Si self-diffusion along the Σ7 (321)[-111] symmetric tilt grain boundary in diamond-cubic Si (defect charge 0) was studied in DFT-HSE06 (remark: not checked against measurements), where its E<sub>f</sub>(V_Si) equals 0.95 eV and its Si self-interstitial formation energy equals 1.76 eV.